{"compound": "cubic HfO₂ (111) slab model (space group P4̄3m, 3 cation layers, no substrate)", "system": "clean slab with symmetry constraints", "method": "r²SCAN+rVV10", "remark": "this method missed its lab check; keeps its phase only while its symmetry is held", "percentage change from bulk in the separation of cation layers 1 and 2 (labelled from the surface whose vacuum level is higher) [%]": -1.7, "percentage change from bulk in the separation of cation layers 2 and 3 (labelled from the surface whose vacuum level is higher) [%]": -1.7}
{"compound": "T-phase (P42/nmc) Hf₀.₅Zr₀.₅O₂ (100) film with 8 layers of metal ions and vacuum on both sides", "system": "indexed using lattice parameters 3.6, 3.6 and 5.2 Å, Hf planes alternating with Zr planes, 2 exchange(s) of type O → 2 F per 37 Å² on each of the two surfaces", "method": "r²SCAN+rVV10", "remark": "not checked against measurements; it may have no barrier to the lower form; only metastable", "surface relaxation of the metal-layer spacing d_1,2 compared with the bulk crystal (first layer outermost, mean of both surfaces) [%]": -4.7, "surface relaxation of the metal-layer spacing d_2,3 compared with the bulk crystal (first layer outermost, mean of both surfaces) [%]": 1.4, "surface relaxation of the metal-layer spacing d_3,4 compared with the bulk crystal (first layer outermost, mean of both surfaces) [%]": -1.0, "surface relaxation of the metal-layer spacing d_4,5 compared with the bulk crystal (first layer outermost, mean of both surfaces) [%]": 1.0}
{"compound": "slab model of the orthorhombic Pca21 ZrO₂ (011) surface (free-standing, 8 cation layers)", "system": "top and bottom surfaces each losing 2 O per 38 Å² cell and gaining 2 F per O lost, polar direction c", "method": "r²SCAN+rVV10", "remark": "not checked against measurements; it may have no barrier to the lower form; only metastable", "Δd_1,2/d_bulk (cation layers counted from the positive-polarization face) [%]": -6.0, "Δd_2,3/d_bulk (cation layers counted from the positive-polarization face) [%]": 2.7, "Δd_3,4/d_bulk (cation layers counted from the positive-polarization face) [%]": 0.4, "Δd_4,5/d_bulk (cation layers counted from the positive-polarization face) [%]": 1.2, "Δd_5,6/d_bulk (cation layers counted from the positive-polarization face) [%]": 0.2, "Δd_6,7/d_bulk (cation layers counted from the positive-polarization face) [%]": 0.5}